Calculations on a bilayer of α-In2Se3-type In2S3 (fourfold side down) on α-In2Se3-type In2S3 (fourfold side up) in AcBbA BcCaB stacking (sites lettered from the bottom, anions in capitals, doped by two symmetric gates, carriers at 300 K, atoms held fixed) with rev-vdW-DF2 with spin-orbit coupling (remark: not checked against measurements; rough if the carriers fill a light pocket) yield a Fermi level measured upward from the valence band edge for a 2D hole concentration of 3×10¹³ cm⁻² of 41 meV, a Fermi level measured upward from the valence band edge for a 2D hole concentration of 1×10¹³ cm⁻² of 70 meV, a Fermi level measured upward from the valence band edge for a 2D hole concentration of 0.3×10¹³ cm⁻² of 101 meV, a Fermi energy measured from the conduction band edge at a sheet electron density of 0.3×10¹³ cm⁻² of 31 meV, a Fermi energy measured from the conduction band edge at a sheet electron density of 1×10¹³ cm⁻² of 98 meV and a Fermi energy measured from the conduction band edge at a sheet electron density of 3×10¹³ cm⁻² of 295 meV. Calculations on a 4-layer-thick WS$_{2}$ sheet with an AbA-BcB-CaC-AbA stacking arrangement (registry given bottom first, anions in caps, symmetric dual-gate FET doping, electronic T = 300 K, frozen ions) with LDA (remark: not checked against measurements; rough if the carriers fill a light pocket) yield a Fermi level measured upward from the valence band edge for a 2D hole concentration of 3×10¹³ cm⁻² of -105 meV, a Fermi level measured upward from the valence band edge for a 2D hole concentration of 1×10¹³ cm⁻² of -27 meV, a Fermi level measured upward from the valence band edge for a 2D hole concentration of 0.3×10¹³ cm⁻² of 18 meV, a Fermi energy measured from the conduction band edge at a sheet electron density of 0.3×10¹³ cm⁻² of -71 meV, a Fermi energy measured from the conduction band edge at a sheet electron density of 1×10¹³ cm⁻² of -38 meV and a Fermi energy measured from the conduction band edge at a sheet electron density of 3×10¹³ cm⁻² of -3 meV. Calculations on a stack of two WSSe monolayers with opposing dipoles (S-W-Se/Se-W-S) in the AbA BcB arrangement (registry given bottom first, anions in caps, symmetric dual-gate FET doping, electronic T = 300 K, frozen ions) with rev-vdW-DF2 (remark: not checked against measurements; rough if the carriers fill a light pocket) yield a Fermi level measured upward from the valence band edge for a 2D hole concentration of 3×10¹³ cm⁻² of -46 meV, a Fermi level measured upward from the valence band edge for a 2D hole concentration of 1×10¹³ cm⁻² of 3 meV, a Fermi level measured upward from the valence band edge for a 2D hole concentration of 0.3×10¹³ cm⁻² of 41 meV, a Fermi energy measured from the conduction band edge at a sheet electron density of 0.3×10¹³ cm⁻² of -73 meV, a Fermi energy measured from the conduction band edge at a sheet electron density of 1×10¹³ cm⁻² of -40 meV and a Fermi energy measured from the conduction band edge at a sheet electron density of 3×10¹³ cm⁻² of -5 meV. With rev-vdW-DF2, we obtain for the AbA-BcB stacking configuration of an R-type MoSe$_{2}$-on-WSe$_{2}$ bilayer (bottom-up stacking notation, uppercase anions, strained into a commensurate 1×1 cell, clamped-ion calculation with symmetric dual-gate doping and 300 K carriers) (remark: not checked against measurements; rough if the carriers fill a light pocket) a Fermi level measured upward from the valence band edge for a 2D hole concentration of 3×10¹³ cm⁻² of -47 meV, a Fermi level measured upward from the valence band edge for a 2D hole concentration of 1×10¹³ cm⁻² of 2 meV, a Fermi level measured upward from the valence band edge for a 2D hole concentration of 0.3×10¹³ cm⁻² of 40 meV, a Fermi energy measured from the conduction band edge at a sheet electron density of 0.3×10¹³ cm⁻² of -71 meV, a Fermi energy measured from the conduction band edge at a sheet electron density of 1×10¹³ cm⁻² of -38 meV and a Fermi energy measured from the conduction band edge at a sheet electron density of 3×10¹³ cm⁻² of -3 meV. Calculations on a stack of two MoSSe monolayers with opposing dipoles (S-Mo-Se/Se-Mo-S) in the AbA BcB arrangement (registry given bottom first, anions in caps, symmetric dual-gate FET doping, electronic T = 300 K, frozen ions) with rev-vdW-DF2 with spin-orbit coupling (remark: not checked against measurements; rough if the carriers fill a light pocket) yield a Fermi level measured upward from the valence band edge for a 2D hole concentration of 3×10¹³ cm⁻² of -40 meV, a Fermi level measured upward from the valence band edge for a 2D hole concentration of 1×10¹³ cm⁻² of 7 meV, a Fermi level measured upward from the valence band edge for a 2D hole concentration of 0.3×10¹³ cm⁻² of 44 meV, a Fermi energy measured from the conduction band edge at a sheet electron density of 0.3×10¹³ cm⁻² of -65 meV, a Fermi energy measured from the conduction band edge at a sheet electron density of 1×10¹³ cm⁻² of -31 meV and a Fermi energy measured from the conduction band edge at a sheet electron density of 3×10¹³ cm⁻² of 3 meV. With rev-vdW-DF2 with spin-orbit coupling, we obtain for parallel bilayer GaSe with AbbA BccB stacking (registry given bottom first, anions in caps, symmetric dual-gate FET doping, electronic T = 300 K, frozen ions) (remark: not checked against measurements; rough if the carriers fill a light pocket) a Fermi level measured upward from the valence band edge for a 2D hole concentration of 3×10¹³ cm⁻² of 17 meV, a Fermi level measured upward from the valence band edge for a 2D hole concentration of 1×10¹³ cm⁻² of 51 meV, a Fermi level measured upward from the valence band edge for a 2D hole concentration of 0.3×10¹³ cm⁻² of 84 meV, a Fermi energy measured from the conduction band edge at a sheet electron density of 0.3×10¹³ cm⁻² of 69 meV, a Fermi energy measured from the conduction band edge at a sheet electron density of 1×10¹³ cm⁻² of 158 meV and a Fermi energy measured from the conduction band edge at a sheet electron density of 3×10¹³ cm⁻² of 297 meV. With rev-vdW-DF2 with spin-orbit coupling, we obtain for a van der Waals stack of two oppositely oriented SnS$_{2}$ monolayers in the AbC AcB arrangement (registry given bottom first, anions in caps, symmetric dual-gate FET doping, electronic T = 300 K, frozen ions) (remark: not checked against measurements; rough if the carriers fill a light pocket) a Fermi level measured upward from the valence band edge for a 2D hole concentration of 3×10¹³ cm⁻² of 20 meV, a Fermi level measured upward from the valence band edge for a 2D hole concentration of 1×10¹³ cm⁻² of 50 meV, a Fermi level measured upward from the valence band edge for a 2D hole concentration of 0.3×10¹³ cm⁻² of 82 meV, a Fermi energy measured from the conduction band edge at a sheet electron density of 0.3×10¹³ cm⁻² of -39 meV, a Fermi energy measured from the conduction band edge at a sheet electron density of 1×10¹³ cm⁻² of 0 meV and a Fermi energy measured from the conduction band edge at a sheet electron density of 3×10¹³ cm⁻² of 53 meV. With rev-vdW-DF2, we obtain for a van der Waals stack of two oppositely oriented PtSe$_{2}$ monolayers in the AbC AcB arrangement (registry given bottom first, anions in caps, symmetric dual-gate FET doping, electronic T = 300 K, frozen ions) (remark: not checked against measurements; rough if the carriers fill a light pocket) a Fermi level measured upward from the valence band edge for a 2D hole concentration of 3×10¹³ cm⁻² of 12 meV, a Fermi level measured upward from the valence band edge for a 2D hole concentration of 1×10¹³ cm⁻² of 47 meV, a Fermi level measured upward from the valence band edge for a 2D hole concentration of 0.3×10¹³ cm⁻² of 80 meV, a Fermi energy measured from the conduction band edge at a sheet electron density of 0.3×10¹³ cm⁻² of -48 meV, a Fermi energy measured from the conduction band edge at a sheet electron density of 1×10¹³ cm⁻² of -10 meV and a Fermi energy measured from the conduction band edge at a sheet electron density of 3×10¹³ cm⁻² of 39 meV.